First-principles data

CaIrNiP$_{2}$ (space group I$\bar{4}$m2); optB88-vdW; density of states within about 0.2 eV of the Fermi level 0.653 states/eV per atom